Crystal	Symmetry	Case	Theory	Remark	Ionization potential [eV]
LaErS3	No. 11	(001)-oriented surface, terminated by La over S, from the bulk band edges	r2SCAN	4f levels left out	4.7
orthorhombic Sc2Mo3O12	-	(100)-oriented surface, terminated by O over O and MoO, from the bulk band edges	HSE06	-	9.3